Within r²SCAN, tetragonal CaHfIr [P4/nmm, #129] is found to have a density of states within about 0.2 eV of the Fermi level of 1.021 states/eV per atom.

Within r²SCAN, orthorhombic Mo₃CrC₄ [Imm2, #44] is found to have an energy of formation of -0.09 eV/atom.

A neutral magnesium-on-aluminum antisite in rhombohedral Mg₃Ag₄Al [R-3m, #166] (32-atom simulation cell, with respect to the elemental phases) was studied in optPBE-vdW (remark: doubtful: it includes the strain energy of another functional's geometry), where its defect formation energy equals -0.22 eV.

Within GGA-PBEsol, substitutional tungsten on the zirconium site in hexagonal ZrZn₃ [P6₃/mmc, #194] (substitution level 1/6) is found to have a density of states within about 0.4 eV of the Fermi level of 0.403 states/eV per atom.

Within HSE, the (001) facet of tetragonal IrPt [I4₁/amd, #141] (film 3.9 angstroms in thickness) is found to have a calculated band gap of 0.00 eV.

The (110) surface of Ga2AsSb [I-42d] (8.4 Å film) was studied in HSE, where its surface energy equals 0.58 J/m2.

A neutral iron-on-ruthenium antisite (site 3 of 3) in orthorhombic Sc₆Ru₅Fe [Immm, #71] (24 atoms/cell) was studied in GGA-PBEsol, where its mean outward shift of the defect site's first shell of neighbours equals 0.019 Å and its largest shift of a host atom equals 0.043 Å.

Within LDA, a neutral Nb vacancy in K3TiNb2O9 [P-3m1] (30-atom cell, from the pure elements) (remark: doubtful: it includes the strain energy of another functional's geometry) is found to have a defect formation energy of 17.34 eV.

The (100) facet of perovskite EuCrO₃ (film 8.1 angstroms in thickness) was studied in HSE (remark: not the ground state; doubtful), where its calculated band gap equals 0.93 eV.

tetragonal LaNb₂Al₄ [I4/mmm, #139] was studied in HISS, where its density of states within about 0.4 eV of the Fermi level equals 0.546 states/eV per atom.

A neutral tin vacancy (6-fold site) in rhombohedral Sn₂Ge₃SiN₈ [R3m, #160] (28 atoms/cell) was studied in vdW-DF2, where its net spin moment of the cell equals 4 μB and its largest spin moment on one atom equals 0.548 μB.

Substitutional magnesium on the gallium site (next to 1 In and 3 Se) in hexagonal ordered In₀.₅Ga₀.₅Se [P-6m2, #187] (substitution level 1/12) was studied in r²SCAN+rVV10 (remark: doubtful: the moment doesn't fit the electron count, so bands are partly filled on this k-mesh), where its net spin moment of the cell equals 0.777 μB and its largest spin moment on one atom equals 0.097 μB.

Within r²SCAN+SOC, a neutral scandium vacancy (site 3 of 3) in tetragonal YSc₃Cu₄ [P4/mmm, #123] (32 atoms/cell) is found to have a density of states within about 0.4 eV of the Fermi level of 0.753 states/eV per atom.

Within HSE, rhombohedral MgPbSe₂ [R3m, #160] is found to have a calculated smallest direct gap of 1.974 eV.

Within r²SCAN, Mg2Zr6Co3Ru5 [Pm] is found to have an energy of formation of -0.46 eV/atom.

The (100) facet of tetragonal Ti₂Si [I4/mcm, #140] (film 15.2 angstroms in thickness) was studied in optB88-vdW, where its density of states within about 0.2 eV of the Fermi level equals 0.781 states/eV per atom.